At the r2SCAN level, Y₂CuGa₃ (Pmm2) shows an absorption of a small sphere in water (400 to 700 nm) of 20 μm²/μm³ and an absorption of a small sphere in water (700 to 1350 nm) of 6.3 μm²/μm³.